First-principles data

| formula | space group | method | CIE 1976 lightness | a* | b* coordinate in CIELAB colour space | chroma (C*ab) |
|---|---|---|---|---|---|---|
| Ga4InAg3Ca2 | P-4m2 | DFT (r2SCAN) | 80 | 4 | 7 | 8 |
| Ni2Ti3Si3 | Cmcm | DFT (r2SCAN) | 76 | -1 | 3 | 3 |
| La5GeS4 | I4/m | r2SCAN+rVV10 | 57 | 4 | 1 | 5 |
| GaMn3V2 | Cmmm | DFT (r2SCAN) | 76 | -1 | -1 | 1 |
| ScGeSi | Cmcm | DFT (r2SCAN) | 78 | 3 | 0.00 | 3 |
| Ga5CuO8 | F-43m | DFT (r2SCAN) | 38 | -1 | -4 | 4 |
| PtMoTi3 | Cmcm | DFT (r2SCAN) | 83 | -1 | 2 | 2 |
| In2AuY | P4/mmm | DFT (r2SCAN) | 87 | 0.00 | 3 | 3 |
| NbTi2ZrN4 | P2/m | DFT (r2SCAN) | 92 | -4 | 24 | 24 |
| TaRhPdPt | I-4m2 | DFT (r2SCAN) | 77 | 0.00 | -1 | 1 |
| Zn4RhMg | F-43m | DFT (r2SCAN) | 77 | -9 | -3 | 9 |
| La3Rh3Sn | Cmcm | DFT (r2SCAN) | 75 | 1 | 0.00 | 1 |
| InRh3La2Ge4 | P-4m2 | DFT (r2SCAN) | 72 | -1 | 0.00 | 1 |
| Rb2TlTeSe | P21/m | r2SCAN+rVV10 | 49 | 2 | -9 | 10 |
| SnIn2Ag | P4/mmm | DFT (r2SCAN) | 95 | 1 | 1 | 1 |
| Al4GaPt | I41/amd | DFT (r2SCAN) | 75 | 0.00 | -10 | 10 |